[hybrid DFT (HSE06)] CaLaPd4Ge2 (P-6m2, no. 187), Al at the Ge position, 1-in-8 replacement: substitutional energy = -0.35 eV
[DFT (r2SCAN)] HfZrInAl (P4mm, no. 99), neutral Zr-on-Hf antisite defect, 32-atom cell, μi = μi(pure element): energy of formation = -0.28 eV
[r2SCAN+SOC] Mg2Ag2In (P4/mbm), (100) surface, 11.3 Å film (remark: doubtful): DOS near EF (about ±0.2 eV) = 0.304 states/eV per atom
[DFT-LDA] Fe6Co (R-3, no. 148), (11-20) surface, 10.5 Å thick: magnetic moment = 2.33 μ_B/atom
[MACE-MPA-0 (machine-learned potential)] Ca3CuN2O (P4/mmm, no. 123): lowest zone-center optical phonon frequency (negative if imaginary) = 105.9 cm⁻¹
[r2SCAN+rVV10] Ag4Cu (C2/c, no. 15), (001) surface, 9.2 Å thick: electron work function = 4.56 eV
[SG4] CaMg2Y3 (P4/mmm, no. 123), Cd at the Mg position, 1-in-8 replacement (remark: doubtful: it includes the strain energy of another functional's geometry): substitutional energy = -0.49 eV
[vdW-DF-cx] Sr2Ir2Si (C2/c, no. 15), (100) surface, 9.6 Å thick: calculated electronic band gap = 0.00 eV
[hybrid DFT (HSE06)] InGa2Al2N5 (I4mm, no. 107), (110) surface, 8.6 Å thick: EA = 2.98 eV
[DFT (r2SCAN)] Pd5Au2Zn2 (C2/m), neutral Zn vacancy, 36-atom cell: DOS near EF (about ±0.4 eV) = 0.539 states/eV per atom
[DFT (PBEsol)] AgSnCl3 (R-3, no. 148): stiffness matrix element C13 = 25.93 GPa, stiffness matrix element C33 = 29.11 GPa, stiffness matrix element C44 = 4.99 GPa, isotropic Poisson ratio (VRH) = 0.439, isotropic aggregate VP = 2.895 km s⁻¹, polycrystalline transverse sound velocity = 0.956 km s⁻¹
[DFT (r2SCAN)] TaRh (P4/mmm, no. 123), (101) surface, 13.7 Å thick: electron work function = 4.44 eV
[HSE12s] Rh2Al5 (P63/mmc, no. 194), Sn at the Al position (next to 8 Al and 4 Rh), 1-in-20 replacement: DOS near EF (about ±0.4 eV) = 0.186 states/eV per atom
[rVV10] Pb4Sn2S5Se (Pm), As substituting for S (site 1 of 5), 1 in 20: cell length a = 6.100 Å, lattice constant b = 4.251 Å, c-axis lattice parameter = 12.73 Å, average distance from the impurity site to the 6 nearest atoms = 2.987 Å, volume change per atom = 0.316 %
[DFT (PBEsol)] Pb3SSe2 (C2/m, no. 12): cell volume per atom = 27.5 Å³/atom
[rev-vdW-DF2] GeS (Amm2, no. 38): DOS near EF (about ±0.4 eV) = 0.078 states/eV per atom
[DFT-LDA] Ag2CdGeS4 (Pmn21), Br substituting for S (site 2 of 3), 1 in 16 (remark: doubtful: it includes the strain energy of another functional's geometry): substitutional energy = 0.61 eV
[N12] NbW2C3 (P-6m2), N substituting for C (next to 6 W), 1 in 12: DOS near EF (about ±0.4 eV) = 0.306 states/eV per atom
[DFT-LDA] Y2Pd2In (P4/mbm, no. 127), (100) surface, 15.3 Å thick: electron work function = 3.53 eV
[r2SCAN+rVV10] Ti2MnPd9 (P4/mmm, no. 123), Mg at the Mn position, 1-in-4 replacement: substitutional energy = -0.35 eV
[DFT (PBEsol)] NiCu2Al2 (R3m, no. 160), Ga at the Al position (next to 6 Al and 6 Cu), 1-in-14 replacement: substitutional energy = 0.12 eV
[r2SCAN+rVV10] Pd13Te3 (Fd-3m, no. 227), Cu at the Pd position (next to 1 Te), 1-in-26 replacement: DOS near EF (about ±0.4 eV) = 0.560 states/eV per atom
[optPBE-vdW] VPd5 (Cmmm, no. 65), (100) surface, 5.8 Å thick: electron work function = 4.94 eV
[DFT-LDA] Ta2PdSe6 (C2/m, no. 12), neutral Ta monovacancy, 27-atom cell, μi = μi(pure element) (remark: doubtful: it includes the strain energy of another functional's geometry): energy of formation = 5.20 eV